First-principles data

HSE run on gallium(III) nitride, N_Ga, charge +3, spin 1/2, about Cs symmetry, nucleus: Ga with 4 N at 1.93 to 1.97 Å, 4.96 Å from the atom with the most spin finished: ⁶⁹Ga nuclear quadrupole coupling eQV_zz/h = 12.2 MHz, asymmetry parameter of the electric-field-gradient (EFG) tensor = 0.20, Voronoi spin population of the atom = 0.000 electrons
DD-PBE0 on HSE06 geometries run on β-gallia in C2/m, N_O, charge 0, spin 1/2, on the O site with 3 Ga at a mean 1.87 Å, about Cs symmetry, nucleus: Ga with 4 O at 1.83 to 1.86 Å, 3.39 Å from the atom with the most spin, mean of 2 alike (remark: the sign means little, as η is near 1) finished: ⁶⁹Ga nuclear quadrupole coupling eQV_zz/h = 14.5 MHz
r²SCAN on HSE06 geometries run on InGaZnO4 in P2/m, Hg on Ga's site, Ga and Zn ordered in rows, charge 0, spin 1/2, about Cs symmetry, nucleus: Ga with 5 O at 1.90 to 2.02 Å, 1.93 Å from the atom with the most spin finished: ⁶⁹Ga nuclear quadrupole coupling eQV_zz/h = 15.9 MHz, Voronoi spin population of the atom = -0.004 electrons